SnPb3F4Br4 (space group #8), uniaxial strain ε = +1.6% along [010]
functional: GW (G0W0@r²SCAN)
computed bandgap: 3.74 eV

AuAgF6 (space group P312)
functional: r²SCAN+SOC
remark: doubtful
harmonic average of the effective mass of holes over crystal directions: 1.555 m₀